First-principles data

GGA-PBEsol predicts that the (001) surface of FeB in Pnma (4.0 Å film) has a magnetic moment of 0.98 μB per atom.

GGA-PBE predicts that a (110) thin film of cobalt aluminide (t ≈ 8 Å, outermost Al atoms replaced with B) has a magnetic moment of 0.35 μB per atom.

r²SCAN gives TiAl2GaO6 in R3 a magnetic moment of 0.10 μB per atom.

AM05 gives HfNbTi2O8 in P422 a magnetic moment of 0.08 μB per atom.

LDA predicts that MnVO3 in R3c has a magnetic moment of 1.20 μB per atom.

GGA-PBE predicts that Heusler Co2MnSi in Fm-3m, no. 225 has a magnetic moment of 1.25 μB per atom. When it is measured, the saturation moment per atom is 1.25 μB (L2_1 Heusler).

GGA-PBEsol predicts that MnCoSn2O6 in R3, no. 146 (remark: not the ground state) has a magnetic moment of 0.79 μB per atom.

GGA-PBEsol gives NiAs-type CrSb in P63/mmc a magnetic moment of 1.31 μB per atom.

r²SCAN gives the (10-10) surface of RbFeCl3 in P63/mmc (12.2 Å film) a magnetic moment of 0.80 μB per atom.

GGA-PBE gives a (100) slab of CoNiAl2 in I4/mmm, no. 139 (6.1 Å slab) a magnetic moment of 0.00 μB per atom.

GGA-PBEsol gives a (110) slab of L10 NiPt in P4/mmm, no. 123 (3.8 Å slab) a magnetic moment of 0.58 μB per atom.

GGA-PBEsol gives the (100) surface of CrTaO4 in Pmn21 (6.1 Å film) a magnetic moment of 0.50 μB per atom.